Within GGA-PBEsol, hexagonal Mg1 O3 Ru1 [No. 182] is found to have a bulk modulus B0 of 133 GPa.
Pt_{Mn} (5-fold site) in η-Mn3N2 (1 in 24) was studied in HSE03, where its net spin magnetic moment per cell equals 5.078 μ_B and its maximum atom-resolved spin moment equals 4.082 μ_B.
orthorhombic Co1 Fe5 Pt4 [No. 47] was studied in EAM (force field), where its bulk modulus B0 equals 193 GPa.
the (101) tetragonal ordered Hf0.5Ti1.5Mn surface [No. 123] (11.4 Å film) was studied in GGA-PBEsol, where its surface formation energy equals 2.27 J/m².
S substituting for Se (site 2 of 2) in Ca2MgSe3 [Immm] (1 in 15) was studied in evGW0@r2SCAN, where its theoretical largest eigenvalue gap in the neighborhood of the Fermi level equals 3.473 eV and its theoretical ε(lowest unoccupied) − ε(highest occupied) equals 3.473 eV.
Within GGA-PBEsol, a neutral Ba vacancy (12-fold site) in Ba3Al2Sn3 [P21/m] (32-atom cell, from the pure elements) is found to have an E_form of 2.41 eV.
The (110) surface of Ba2Sr8Mg [C2/m] (18.2 Å film) was studied in GGA-PBEsol, where its WF equals 2.42 eV.
Within PBEsol+DMFT, tetragonal Al1 Co1 Ge1 [No. 129] is found to have a highest long-lived on-site d-electron moment in the paramagnetic (PM) phase of 0.268 μ_B, a max. instantaneous d moment of 1.354 μ_B and a quasiparticle mass enhancement of 1.454.
Within r²SCAN, the (100) orthorhombic Ni2 Sc1 Y1 Zn1 surface [No. 44] (10.3 Å film) is found to have a surface formation energy of 1.56 J/m².
As measured, undoped O4 Ti1 Zn2 (cubic inverse spinel, Fd-3m) has an optical gap of 3.56 eV (direct Tauc plot, phase assigned within multiphase powder, diffuse reflectance Tauc plot). Within DD-RSH-CAM, neutral V_{Zn} (4-fold site) in orthorhombic O4 Ti1 Zn2 [No. 74] (28-atom cell) (remark: doubtful: the moment doesn't fit the electron count, so bands are partly filled on this k-mesh) is found to have a theoretical largest eigenvalue gap in the neighborhood of the Fermi level of 2.525 eV, a theoretical ε(lowest unoccupied) − ε(highest occupied) of 0.000 eV, a net spin magnetic moment per cell of 1.5 μ_B and a maximum atom-resolved spin moment of 0.446 μ_B.
the (100) tetragonal Ge1 Ni3 Rh4 surface [No. 139] (3.8 Å film) was studied in r²SCAN, where its theoretical band-gap energy equals 0.00 eV.
the (100) tetragonal Mg2 P1 Ru2 surface [No. 127] (6.0 Å film) was studied in LDA, where its WF equals 3.94 eV.
Within rVV10, a 2D form of monoclinic S4 Sb6 Te5 [No. 8] (1 layer) (remark: doubtful) is found to have an E_vac − E_VBM of 5.35 eV.
the (100) tetragonal Al4 Cu2 Ir2 Ru1 surface [No. 119] (6.1 Å film) was studied in r²SCAN, where its WF equals 4.42 eV.
the (110) orthorhombic H6 Pt1 Sr2 surface [No. 64] (10.3 Å film) was studied in HSE, where its surface formation energy equals 0.57 J/m².
The (100) surface of Pd4AgSn [C2/m] (12.6 Å film) was studied in HSE, where its average DOS within approximately ±0.2 eV of the Fermi level equals 0.317 states/eV per atom.
Within LDA, orthorhombic Mn2 Ni1 Pt6 [No. 69] (remark: not the ground state) is found to have a magnetic moment of 0.88 μ_B/atom.
the (001) cubic As1 Cr1 Te1 surface [No. 198] (6.3 Å film) was studied in HSE, where its magnetic moment equals 1.00 μ_B/atom.
Within GGA-PBEsol, Ga substituting for Sn (site 1 of 3) in Sn3GeSi6 [Cm] (1 in 9) is found to have a theoretical ε(lowest unoccupied) − ε(highest occupied) of 0.000 eV.
In_{Sc} (next to 3 Sb, 2 Sc and 3 Te) in hexagonal Sb3 Sc10 Te3 [No. 189] (1 in 20) was studied in PET-OMAD-S (machine-learned potential), where its energy of substitution equals 1.68 eV.
Within TASK, FePt4 [I4/m] is found to have an average DOS within approximately ±0.2 eV of the Fermi level of 0.941 states/eV per atom, a spin polarisation in the vicinity of the Fermi level of -49.78 % and a maximum atom-resolved spin moment of 3.588 μ_B.
Within HSE, the (110) elpasolite Rb2NaCrF6 surface (5.9 Å film) is found to have an average nearest-neighbor distance ⟨dNN⟩ of 2.101 Å, a vertical distance between the film's topmost and bottommost nuclei of 5.267 Å and a shortest interatomic distance of 1.859 Å.
Within PET-OMAD-S (machine-learned potential), neutral V_{Zn} (site 1 of 3) in tetragonal Ag1 Ba2 Ge3 Zn4 [No. 115] (40-atom cell, from the pure elements) is found to have an E_form of 1.02 eV.
Within HSE, the (11-20) surface of SnGe3C2 [P3m1] (3.6 Å film) is found to have an electron affinity χ of 4.38 eV.